DFT results

Q: What does r²SCAN give for an O atom (bonded to 2 Ga and 1 Zn; 3.27 Å from the defect) at an O vacancy (charge +2; the missing O was bonded to 3 Ga; nearest metals Ga at 2.2 Å, Ga at 2.4 Å, Ga at 2.5 Å, Ga at 2.5 Å and Ga at 2.8 Å) in amorphous Ga-Zn oxide (Ga:Zn = 5:1) (remark: not checked against measurements; a learned potential made the glass; includes a lasting rearrangement of the glass; without the cell's charged background, about 0.2 eV higher per unit of positive charge; with the core hole its sign may differ)?
A: The initial-state O 1s binding-energy shift (relative to its element's mean in the defect-free film) is 0.14 eV and the initial-state O 1s binding-energy shift (relative to the same atom without the defect) is -0.12 eV.

Task: estimate the r²SCAN result for an O atom (of a hydroxyl; neighbours Zn at 2.04 Å (which has 4 O), Zn at 2.16 Å (6 O), Zn at 2.19 Å (4 O); H at 0.964 Å; 0.96 Å from the defect) at interstitial H (charge -1; as a hydroxyl; nearest metals Zn at 2.5 Å, Zn at 2.7 Å, Zn at 2.8 Å, Zn at 2.8 Å and Ga at 3.0 Å) in amorphous oxide with a metal composition of In:Ga:Zn = 1:1:4 (remark: not checked against measurements; a learned potential made the glass; metals trap two of the electrons, and in HSE06 such forms are almost never as stable as charge +1; without the cell's charged background, about 0.2 eV higher per unit of positive charge; with the core hole its sign may differ).
Answer: initial-state O 1s binding-energy shift (relative to its element's mean in the defect-free film) 0.19 eV and initial-state O 1s binding-energy shift (relative to the same atom without the defect) -0.03 eV

Q: What does r²SCAN give for an O atom (bonded to 1 In, 1 Ga and 2 Zn; 3.12 Å from the defect) at interstitial H (charge -1; as H on metal; nearest metals In at 2.0 Å, In at 2.0 Å, Zn at 2.6 Å, Zn at 3.0 Å and Ga at 3.2 Å) in amorphous oxide with a metal composition of In:Ga:Zn = 5:1:3 (remark: not checked against measurements; a learned potential made the glass; usually not the lowest form at this charge; without the cell's charged background, about 0.2 eV higher per unit of positive charge; with the core hole its sign may differ)?
A: The initial-state O 1s binding-energy shift (relative to its element's mean in the defect-free film) is 0.88 eV and the initial-state O 1s binding-energy shift (relative to the same atom without the defect) is 0.05 eV.

Task: estimate the r²SCAN result for an O atom (bonded to 3 In; 3.51 Å from the defect) at interstitial H (charge -1; as a hydroxyl; nearest metals In at 2.5 Å, Ga at 2.6 Å, In at 2.6 Å, In at 2.7 Å and In at 3.3 Å) in amorphous In-Ga oxide (In:Ga = 2:1) (remark: not checked against measurements; a learned potential made the glass; metals trap two of the electrons, and in HSE06 such forms are almost never as stable as charge +1; without the cell's charged background, about 0.2 eV higher per unit of positive charge; with the core hole its sign may differ).
Answer: initial-state O 1s binding-energy shift (relative to its element's mean in the defect-free film) -0.34 eV and initial-state O 1s binding-energy shift (relative to the same atom without the defect) -0.24 eV

Q: What does r²SCAN give for an O atom (bonded to 3 In and 1 Zn; 3.63 Å from the defect) at an O vacancy (charge +2; the missing O was bonded to 3 In; nearest metals In at 2.0 Å, In at 2.3 Å, In at 2.4 Å, Ga at 3.1 Å and Ga at 3.4 Å) in amorphous oxide with a metal composition of In:Ga:Zn = 3:2:1 (remark: not checked against measurements; a learned potential made the glass; without the cell's charged background, about 0.2 eV higher per unit of positive charge; with the core hole its sign may differ)?
A: The initial-state O 1s binding-energy shift (relative to its element's mean in the defect-free film) is 0.64 eV and the initial-state O 1s binding-energy shift (relative to the same atom without the defect) is 0.39 eV.

Q: What does r²SCAN give for an O atom (bonded to 1 Ga and 2 Zn; 3.89 Å from the defect) at interstitial H (charge +1; as a hydroxyl; nearest metals Zn at 2.3 Å, Zn at 2.3 Å, Ga at 2.4 Å, Zn at 2.5 Å and Ga at 3.0 Å) in amorphous Ga-Zn-O with Ga:Zn = 1:1 (remark: not checked against measurements; a learned potential made the glass; without the cell's charged background, about 0.2 eV higher per unit of positive charge; with the core hole its sign may differ)?
A: The initial-state O 1s binding-energy shift (relative to its element's mean in the defect-free film) is -0.28 eV and the initial-state O 1s binding-energy shift (relative to the same atom without the defect) is 0.11 eV.

Q: What does r²SCAN give for an O atom (bonded to 1 Ga and 2 Zn; 3.31 Å from the defect) at an O vacancy holding one H (charge -1; as H on metal; the missing O was bonded to 4 Zn; nearest metals Zn at 1.6 Å, Zn at 1.7 Å, Zn at 1.7 Å, Zn at 2.2 Å and Zn at 3.5 Å) in amorphous Ga-Zn oxide (Ga:Zn = 1:5) (remark: not checked against measurements; a learned potential made the glass; metals trap two of the electrons, and in HSE06 such forms are almost never as stable as charge +1; without the cell's charged background, about 0.2 eV higher per unit of positive charge; with the core hole its sign may differ)?
A: The initial-state O 1s binding-energy shift (relative to its element's mean in the defect-free film) is -0.04 eV and the initial-state O 1s binding-energy shift (relative to the same atom without the defect) is 0.14 eV.

Task: estimate the r²SCAN result for an O atom (bonded to 1 Ga and 2 Zn; 3.25 Å from the defect) at interstitial H (charge -1; as H on metal; nearest metals Ga at 1.6 Å, Zn at 2.1 Å, Zn at 2.8 Å, Ga at 2.9 Å and Zn at 3.5 Å) in amorphous Ga-Zn-O with Ga:Zn = 2:1 (remark: not checked against measurements; a learned potential made the glass; usually not the lowest form at this charge; includes a lasting rearrangement of the glass; without the cell's charged background, about 0.2 eV higher per unit of positive charge; with the core hole its sign may differ).
Answer: initial-state O 1s binding-energy shift (relative to its element's mean in the defect-free film) -0.59 eV and initial-state O 1s binding-energy shift (relative to the same atom without the defect) -0.07 eV

Q: What does r²SCAN give for an O atom (bonded to 1 In, 2 Ga and 1 Zn; 2.98 Å from the defect) at interstitial H (charge -1; as H on metal; nearest metals Ga at 1.5 Å, Zn at 2.3 Å, Ga at 3.1 Å, Ga at 3.2 Å and Ga at 3.2 Å) in amorphous oxide with a metal composition of In:Ga:Zn = 1:2:1 (remark: not checked against measurements; a learned potential made the glass; usually not the lowest form at this charge; without the cell's charged background, about 0.2 eV higher per unit of positive charge; with the core hole its sign may differ)?
A: The initial-state O 1s binding-energy shift (relative to its element's mean in the defect-free film) is -0.31 eV and the initial-state O 1s binding-energy shift (relative to the same atom without the defect) is -0.13 eV.

Task: estimate the r²SCAN result for an O atom (bonded to 1 In, 2 Ga and 1 Zn; to 2 Ga and 1 Zn without the defect; 3.17 Å from the defect) at an O vacancy holding one H (charge -1; as H on metal; the missing O was bonded to 2 In and 1 Zn; nearest metals In at 1.5 Å, In at 1.8 Å, Zn at 2.1 Å, Ga at 3.3 Å and Zn at 3.5 Å) in reduced-density amorphous InGaZnO4 (ρ = 5.24 g cm⁻³) (remark: not checked against measurements; a learned potential made the glass; it may ionize in a larger cell; metals trap two of the electrons, and in HSE06 such forms are almost never as stable as charge +1; without the cell's charged background, about 0.2 eV higher per unit of positive charge; with the core hole its sign may differ).
Answer: initial-state O 1s binding-energy shift (relative to its element's mean in the defect-free film) 0.32 eV and initial-state O 1s binding-energy shift (relative to the same atom without the defect) 0.04 eV

Q: What does r²SCAN give for an O atom (bonded to 2 In and 1 Ga; 2.57 Å from the defect) at interstitial H (charge -1; as H on metal; nearest metals Ga at 1.6 Å, In at 2.3 Å, Ga at 3.0 Å, In at 3.1 Å and Ga at 3.2 Å) in amorphous In-Ga-O with In:Ga = 1:5 (remark: not checked against measurements; a learned potential made the glass; usually not the lowest form at this charge; without the cell's charged background, about 0.2 eV higher per unit of positive charge; with the core hole its sign may differ)?
A: The initial-state O 1s binding-energy shift (relative to its element's mean in the defect-free film) is -0.08 eV and the initial-state O 1s binding-energy shift (relative to the same atom without the defect) is -0.08 eV.

Task: estimate the r²SCAN result for an O atom (bonded to 3 Zn; 2.77 Å from the defect) at an O vacancy holding one H (charge -1; as H on metal; the missing O was bonded to 4 Zn; nearest metals Zn at 1.6 Å, Zn at 1.8 Å, Zn at 1.8 Å, Zn at 2.3 Å and Zn at 3.1 Å) in amorphous In-Ga-Zn oxide (In:Ga:Zn = 1:3:6) (remark: not checked against measurements; a learned potential made the glass; metals trap two of the electrons, and in HSE06 such forms are almost never as stable as charge +1; without the cell's charged background, about 0.2 eV higher per unit of positive charge; with the core hole its sign may differ).
Answer: initial-state O 1s binding-energy shift (relative to its element's mean in the defect-free film) -0.66 eV and initial-state O 1s binding-energy shift (relative to the same atom without the defect) -0.19 eV

Task: estimate the r²SCAN result for an O atom (bonded to 3 In and 1 Zn; 2.91 Å from the defect) at an O vacancy holding two H (charge 0; as two H on metals; the missing O was bonded to 4 In; nearest metals In at 1.7 Å, In at 2.4 Å, In at 2.4 Å, In at 2.8 Å and Zn at 3.7 Å) in amorphous In-Zn-O with In:Zn = 2:1 (remark: not checked against measurements; a learned potential made the glass; includes a lasting rearrangement of the glass; with the core hole its sign may differ).
Answer: initial-state O 1s binding-energy shift (relative to its element's mean in the defect-free film) -0.04 eV and initial-state O 1s binding-energy shift (relative to the same atom without the defect) 0.26 eV

Q: What does r²SCAN give for an O atom (bonded to 4 In; 2.61 Å from the defect) at an O vacancy holding one H (charge -1; as H on metal; the missing O was bonded to 2 In and 1 Ga; nearest metals In at 1.8 Å, In at 1.8 Å, Ga at 2.1 Å, In at 3.1 Å and Ga at 3.2 Å) in amorphous oxide with a metal composition of In:Ga:Zn = 4:2:3 (remark: not checked against measurements; a learned potential made the glass; it may ionize in a larger cell; metals trap two of the electrons, and in HSE06 such forms are almost never as stable as charge +1; without the cell's charged background, about 0.2 eV higher per unit of positive charge; with the core hole its sign may differ)?
A: The initial-state O 1s binding-energy shift (relative to its element's mean in the defect-free film) is 0.09 eV and the initial-state O 1s binding-energy shift (relative to the same atom without the defect) is -0.08 eV.

Task: estimate the r²SCAN result for an O atom (bonded to 1 Ga and 2 Zn; 3.64 Å from the defect) at an O vacancy (charge +2; the missing O was bonded to 1 Ga and 2 Zn; nearest metals Ga at 1.9 Å, Zn at 2.6 Å, Zn at 3.0 Å, Ga at 3.0 Å and Zn at 3.6 Å) in amorphous Ga-Zn-O with Ga:Zn = 1:2 (remark: not checked against measurements; a learned potential made the glass; without the cell's charged background, about 0.2 eV higher per unit of positive charge; with the core hole its sign may differ).
Answer: initial-state O 1s binding-energy shift (relative to its element's mean in the defect-free film) -0.43 eV and initial-state O 1s binding-energy shift (relative to the same atom without the defect) -0.20 eV

Task: estimate the r²SCAN result for an O atom (neighbours Zn at 1.93 Å (which has 3 O), Zn at 1.94 Å (4 O), Zn at 2.01 Å (4 O), Zn at 2.13 Å (4 O); 1.95 Å from the defect) at an O vacancy (charge +2; the missing O was bonded to 4 Zn; nearest metals Zn at 2.1 Å, Zn at 2.4 Å, Zn at 2.5 Å, Zn at 3.1 Å and Zn at 3.2 Å) in amorphous In-Zn-O with In:Zn = 1:5 (remark: not checked against measurements; a learned potential made the glass; includes a lasting rearrangement of the glass; without the cell's charged background, about 0.2 eV higher per unit of positive charge; with the core hole its sign may differ).
Answer: initial-state O 1s binding-energy shift (relative to its element's mean in the defect-free film) 0.90 eV and initial-state O 1s binding-energy shift (relative to the same atom without the defect) 0.82 eV

Task: estimate the r²SCAN result for an O atom (bonded to 2 In and 2 Zn; 2.52 Å from the defect) at an O vacancy holding one H (charge +1; as H on metal; the missing O was bonded to 4 In; nearest metals In at 2.1 Å, In at 2.2 Å, In at 2.4 Å, In at 2.7 Å and Zn at 3.0 Å) in amorphous oxide with a metal composition of In:Ga:Zn = 2:1:3 (remark: not checked against measurements; a learned potential made the glass; without the cell's charged background, about 0.2 eV higher per unit of positive charge; with the core hole its sign may differ).
Answer: initial-state O 1s binding-energy shift (relative to its element's mean in the defect-free film) 0.22 eV and initial-state O 1s binding-energy shift (relative to the same atom without the defect) 0.41 eV

Task: estimate the r²SCAN result for an O atom (bonded to 2 Ga and 1 Zn; 3.52 Å from the defect) at an O vacancy (charge 0; the missing O was bonded to 3 Ga and 1 Zn; nearest metals Ga at 1.4 Å, Ga at 1.8 Å, Ga at 2.4 Å, Zn at 2.5 Å and Ga at 3.7 Å) in amorphous oxide with a metal composition of In:Ga:Zn = 1:4:1 (remark: not checked against measurements; a learned potential made the glass; with the core hole its sign may differ).
Answer: initial-state O 1s binding-energy shift (relative to its element's mean in the defect-free film) -0.66 eV and initial-state O 1s binding-energy shift (relative to the same atom without the defect) -0.06 eV

Q: What does r²SCAN give for an O atom (bonded to 2 In and 1 Ga; 2.33 Å from the defect) at interstitial H (charge +1; as a hydroxyl; nearest metals Ga at 2.3 Å, Ga at 2.6 Å, In at 2.7 Å, Zn at 3.2 Å and In at 3.2 Å) in amorphous oxide with a metal composition of In:Ga:Zn = 4:1:1 (remark: not checked against measurements; a learned potential made the glass; without the cell's charged background, about 0.2 eV higher per unit of positive charge; with the core hole its sign may differ)?
A: The initial-state O 1s binding-energy shift (relative to its element's mean in the defect-free film) is -0.24 eV and the initial-state O 1s binding-energy shift (relative to the same atom without the defect) is -0.45 eV.

Q: What does r²SCAN give for an O atom (bonded to 4 In; 2.76 Å from the defect) at an O vacancy holding two H (charge +2; as one H on metal and a hydroxyl; the missing O was bonded to 3 In and 1 Zn; nearest metals Zn at 1.8 Å, In at 2.2 Å, In at 2.3 Å, In at 2.8 Å and In at 3.0 Å) in amorphous In-Zn-O with In:Zn = 1:1 (remark: not checked against measurements; a learned potential made the glass; without the cell's charged background, about 0.2 eV higher per unit of positive charge; with the core hole its sign may differ)?
A: The initial-state O 1s binding-energy shift (relative to its element's mean in the defect-free film) is 0.54 eV and the initial-state O 1s binding-energy shift (relative to the same atom without the defect) is 0.17 eV.

Q: What does r²SCAN give for an O atom (bonded to 2 Ga; to 3 Ga without the defect; 2.64 Å from the defect) at an O vacancy holding one H (charge -1; as H on metal; the missing O was bonded to 2 In and 2 Ga; nearest metals Ga at 2.3 Å, In at 2.3 Å, Ga at 2.5 Å, In at 2.7 Å and Ga at 2.8 Å) in amorphous In-Ga-O with In:Ga = 1:1 (remark: not checked against measurements; a learned potential made the glass; it may ionize in a larger cell; metals trap two of the electrons, and in HSE06 such forms are almost never as stable as charge +1; without the cell's charged background, about 0.2 eV higher per unit of positive charge; with the core hole its sign may differ)?
A: The initial-state O 1s binding-energy shift (relative to its element's mean in the defect-free film) is -0.21 eV and the initial-state O 1s binding-energy shift (relative to the same atom without the defect) is -0.37 eV.

Q: What does r²SCAN give for an O atom (neighbours Zn at 1.88 Å (which has 4 O), In at 2.10 Å (5 O), In at 2.13 Å (5 O)) in amorphous In-Zn-O with In:Zn = 1:2 (pristine, quenched model 4) (remark: not checked against measurements; a learned potential made the glass)?
A: The initial-state O 1s binding-energy shift (relative to its element's mean in the defect-free film) is 0.07 eV.

Q: What does r²SCAN give for an O atom (bonded to 4 In; 2.59 Å from the defect) at interstitial H (charge -1; as H on metal; nearest metals In at 1.9 Å, In at 2.0 Å, Ga at 2.7 Å, In at 3.2 Å and In at 3.2 Å) in amorphous In-Ga-O with In:Ga = 3:1 (remark: not checked against measurements; a learned potential made the glass; usually not the lowest form at this charge; includes a lasting rearrangement of the glass; without the cell's charged background, about 0.2 eV higher per unit of positive charge; with the core hole its sign may differ)?
A: The initial-state O 1s binding-energy shift (relative to its element's mean in the defect-free film) is 0.14 eV and the initial-state O 1s binding-energy shift (relative to the same atom without the defect) is 0.10 eV.

Q: What does r²SCAN give for an O atom (bonded to 1 In and 3 Zn; 2.73 Å from the defect) at an O vacancy holding one H (charge -1; as H on metal; the missing O was bonded to 1 In and 3 Zn; nearest metals Zn at 1.9 Å, Zn at 2.0 Å, Zn at 2.1 Å, In at 2.2 Å and Zn at 3.1 Å) in amorphous In-Zn-O with In:Zn = 1:3 (remark: not checked against measurements; a learned potential made the glass; it may ionize in a larger cell; metals trap two of the electrons, and in HSE06 such forms are almost never as stable as charge +1; without the cell's charged background, about 0.2 eV higher per unit of positive charge; with the core hole its sign may differ)?
A: The initial-state O 1s binding-energy shift (relative to its element's mean in the defect-free film) is 0.15 eV and the initial-state O 1s binding-energy shift (relative to the same atom without the defect) is -0.08 eV.

Task: estimate the r²SCAN result for an O atom (bonded to 2 In, 1 Ga and 1 Zn; to 1 In, 1 Ga and 1 Zn without the defect; 2.50 Å from the defect) at interstitial H (charge -1; as H on metal; nearest metals Ga at 1.8 Å, In at 1.9 Å, Zn at 3.0 Å, In at 3.4 Å and In at 3.4 Å) in amorphous oxide with a metal composition of In:Ga:Zn = 3:1:1 (remark: not checked against measurements; a learned potential made the glass; usually not the lowest form at this charge; without the cell's charged background, about 0.2 eV higher per unit of positive charge; with the core hole its sign may differ).
Answer: initial-state O 1s binding-energy shift (relative to its element's mean in the defect-free film) -0.04 eV and initial-state O 1s binding-energy shift (relative to the same atom without the defect) 0.05 eV

Q: What does r²SCAN give for an O atom (bonded to 2 In and 1 Zn; to 3 In and 1 Zn without the defect; 3.26 Å from the defect) at an O vacancy holding one H (charge +1; as H on metal; the missing O was bonded to 3 In; nearest metals In at 2.1 Å, In at 2.3 Å, In at 2.5 Å, Zn at 3.4 Å and In at 3.5 Å) in amorphous oxide with a metal composition of In:Ga:Zn = 5:1:6 (remark: not checked against measurements; a learned potential made the glass; without the cell's charged background, about 0.2 eV higher per unit of positive charge; with the core hole its sign may differ)?
A: The initial-state O 1s binding-energy shift (relative to its element's mean in the defect-free film) is 0.06 eV and the initial-state O 1s binding-energy shift (relative to the same atom without the defect) is -0.03 eV.

Task: estimate the r²SCAN result for an O atom (bonded to 1 In and 2 Ga; 3.90 Å from the defect) at interstitial H (charge +1; as a hydroxyl; nearest metals Ga at 2.4 Å, Zn at 2.5 Å, Ga at 2.7 Å, Zn at 2.8 Å and In at 2.9 Å) in amorphous oxide with a metal composition of In:Ga:Zn = 1:1:2 (remark: not checked against measurements; a learned potential made the glass; without the cell's charged background, about 0.2 eV higher per unit of positive charge; with the core hole its sign may differ).
Answer: initial-state O 1s binding-energy shift (relative to its element's mean in the defect-free film) 0.47 eV and initial-state O 1s binding-energy shift (relative to the same atom without the defect) 0.22 eV

Q: What does r²SCAN give for an O atom (bonded to 2 In and 1 Zn; 3.09 Å from the defect) at an O vacancy (charge 0; the missing O was bonded to 1 In and 2 Ga; nearest metals Ga at 1.7 Å, Ga at 1.8 Å, In at 2.6 Å, In at 3.2 Å and Zn at 3.5 Å) in amorphous In-Ga-Zn oxide (In:Ga:Zn = 2:3:1) (remark: not checked against measurements; a learned potential made the glass; with the core hole its sign may differ)?
A: The initial-state O 1s binding-energy shift (relative to its element's mean in the defect-free film) is -0.34 eV and the initial-state O 1s binding-energy shift (relative to the same atom without the defect) is -0.24 eV.

Q: What does r²SCAN give for an O atom (bonded to 4 In; 3.08 Å from the defect) at interstitial H (charge -1; as H on metal; nearest metals In at 1.8 Å, In at 2.6 Å, In at 2.9 Å, In at 3.0 Å and In at 3.1 Å) in amorphous oxide with a metal composition of In:Ga:Zn = 10:1:1 (remark: not checked against measurements; a learned potential made the glass; the structure isn't a minimum in HSE06; usually not the lowest form at this charge; without the cell's charged background, about 0.2 eV higher per unit of positive charge; with the core hole its sign may differ)?
A: The initial-state O 1s binding-energy shift (relative to its element's mean in the defect-free film) is -0.19 eV and the initial-state O 1s binding-energy shift (relative to the same atom without the defect) is -0.27 eV.

Task: estimate the r²SCAN result for an O atom (bonded to 3 Ga; 2.79 Å from the defect) at an O vacancy (charge +2; the missing O was bonded to 3 Ga; nearest metals Ga at 1.9 Å, Ga at 2.2 Å, Ga at 2.9 Å, Ga at 3.0 Å and Ga at 3.2 Å) in amorphous Ga2O3 (remark: not checked against measurements; a learned potential made the glass; includes a lasting rearrangement of the glass; without the cell's charged background, about 0.2 eV higher per unit of positive charge; with the core hole its sign may differ).
Answer: initial-state O 1s binding-energy shift (relative to its element's mean in the defect-free film) 0.20 eV and initial-state O 1s binding-energy shift (relative to the same atom without the defect) -0.09 eV

Task: estimate the r²SCAN result for an O atom (bonded to 3 In and 1 Zn; 3.18 Å from the defect) at interstitial H (charge +1; as a hydroxyl; nearest metals In at 2.6 Å, In at 2.6 Å, In at 2.6 Å, In at 2.8 Å and Zn at 2.8 Å) in amorphous In-Zn-O with In:Zn = 5:1 (remark: not checked against measurements; a learned potential made the glass; includes a lasting rearrangement of the glass; without the cell's charged background, about 0.2 eV higher per unit of positive charge; with the core hole its sign may differ).
Answer: initial-state O 1s binding-energy shift (relative to its element's mean in the defect-free film) 0.64 eV and initial-state O 1s binding-energy shift (relative to the same atom without the defect) 0.20 eV